FeCo₂B, slab model of the (010) surface, roughly 10 Å in thickness, outermost Co sites occupied by Ni / HSEsol (remark: doubtful) / work function 3.90 eV
Ga4SeS3 (P-6m2), Zn substituting for Ga (site 4 of 4), 1 in 24 / r2SCAN+rVV10 (remark: doubtful) / net spin moment of the cell 0.125 μB / largest spin moment on one atom 0.018 μB